SiH2(NHtBu)2 adsorbed on hydroxylated monoclinic ZrO2(-111), with 4.5 bridging OH per nm², coverage 0.75 per nm², intact
functional: HSE06-D3//r2SCAN+rVV10
remark: not checked against measurements; a bond of the surface opens
energy of adsorption, negative when adsorption is favorable: -2.32 eV

single adatom of B on a one-layer-thick MoS2 sheet
functional: HSE06//r2SCAN+rVV10
remark: the same calculation in r2SCAN+rVV10 missed its lab check on barriers; the adatom is metastable, as it's lower once it enters or rearranges the surface; it may sink or react before it hops
lowest-barrier direction's hop activation energy: 0.481 eV